First-principles data

Task: estimate the PBEsol on HSE06 geometries result for a C dangling bond (backed by three Si) (charge 0; spin moment 1 μB; 0.9 Å into the 4H-SiC from the interface at the C face (000-1) of 4H-SiC; nearest its centre are C at 0.0 Å, Si at 1.8 Å and Si at 1.8 Å) in a stack of SiO₂ on 4H-SiC(0001) and (000-1) (remark: atoms' shifts narrowly missed their lab check; one small model of the interface).
Answer: initial-state C 1s binding-energy shift caused by the defect (one atom 0.0 Å from the defect's centre) 0.47 eV, initial-state Si 2p binding-energy shift caused by the defect (mean over 3 atoms 1.8 Å from the defect's centre) -0.05 eV, initial-state C 1s binding-energy shift caused by the defect (mean over 3 atoms 2.9 Å from the defect's centre) 0.05 eV, initial-state C 1s binding-energy shift caused by the defect (one atom 3.0 Å from the defect's centre) -0.01 eV, initial-state O 1s binding-energy shift caused by the defect (one atom 3.1 Å from the defect's centre) -0.03 eV and initial-state C 1s binding-energy shift caused by the defect (mean over 5 atoms 3.1 Å from the defect's centre) -0.01 eV

Q: What does PBEsol on HSE06 geometries give for a C dangling bond (backed by three Si) (charge 0; spin moment 1 μB; 1.1 Å into the 4H-SiC from the interface at the C face (000-1) of 4H-SiC; nearest its centre are C at 0.0 Å, Si at 1.8 Å and Si at 1.8 Å) in a stack of Al2O3 on 4H-SiC(0001) (remark: atoms' shifts narrowly missed their lab check; one small model of the interface)?
A: The initial-state C 1s binding-energy shift caused by the defect (mean over 4 atoms 3.1 Å from the defect's centre) is -0.01 eV, the initial-state Al 2p binding-energy shift caused by the defect (one atom 3.1 Å from the defect's centre) is -0.07 eV, the initial-state O 1s binding-energy shift caused by the defect (mean over 2 atoms 3.2 Å from the defect's centre) is -0.04 eV and the initial-state Si 2p binding-energy shift caused by the defect (one atom 3.4 Å from the defect's centre) is 0.01 eV.